Simulation summary

Q: What does DFT (PBEsol) give for tetragonal TiCuPtAl [P4mm, No. 99]?
A: The density of states within about 0.2 eV of the Fermi level is 0.739 states/eV per atom, the mean Fermi velocity is 3.431 10⁵ m/s, the Drude plasma energy (mean over directions) is 4.745 eV, the Drude plasma energy (in the basal plane) is 4.798 eV, the resistivity times mean free path, ρλ (mean over directions) is 9.591 10⁻¹⁶ Ω m² and the resistivity times mean free path, ρλ (in the basal plane) is 8.667 10⁻¹⁶ Ω m².

Task: estimate the MS2 result for orthorhombic HfO2 [Pca2_1, No. 29] (remark: doubtful: it includes the strain energy of another functional's geometry).
Answer: energy relative to the P21/c structure 21.90 meV/atom

Task: estimate the DFT (PBEsol) result for monoclinic ZrTiO4 [P2/c, No. 13] (+2% biaxial strain in the (010) plane, other dimensions held) (remark: doubtful).
Answer: hole mass (harmonic mean over directions) 1.753 m_e

Q: What does PET-OMat-S+D3(BJ) (machine-learned potential) give for cubic K2HfCl6?
A: The lowest optical phonon at the zone centre (negative if imaginary) is -42.50 cm⁻¹.

Q: What does PBE0@PBE give for a sheet of Sn2SSe3?
A: The ionization potential is 6.90 eV.

Q: What does RPBE give for WSSe [R3m] (remark: doubtful: it includes the strain energy of another functional's geometry)?
A: The energy of formation is -0.55 eV per atom.

Task: estimate the PET-OMAD-S (machine-learned potential) result for monoclinic ScInAlN3 [Cm, No. 8] (remark: without LO-TO splitting).
Answer: top optical phonon 727 cm⁻¹

Task: estimate the PET-MAD-S 1.6 (machine-learned potential) result for rhombohedral TiAl [R-3m, No. 166].
Answer: volume 16.4 Å³ per atom

Q: What does rev-vdW-DF2 give for MnPtP [P-62m]?
A: The calculated band gap is 0.00 eV.

Q: What does DFT (PBEsol) give for monoclinic PdPt3SiGe3 [Pm, No. 6]?
A: The volume is 15.8 Å³ per atom.

Task: estimate the DFT (PBE) result for a 2D form of FeI2 (+1% biaxial strain in its plane) (remark: not the ground state).
Answer: net moment 1.33 μB per atom

Task: estimate the vdW-DF2 result for trigonal MnBr2 [P-3m1, No. 164] (remark: not the ground state).
Answer: volume 29.0 Å³ per atom